First-principles data

Crystal; Symmetry; Method; DD-r2SCANH minimum direct gap minus fundamental gap [eV]
PbHgP2Se6; P21; DD-r²SCANH with spin-orbit coupling; 0.06